Simulation summary

HSE06@PBE gives rock-salt CsBr (Fm-3m) a calculated minimum vertical band gap of 5.559 eV. In experiments on CsBr (CsCl type, Pm-3m), the band gap is 7.3 eV (mostly low-temperature values).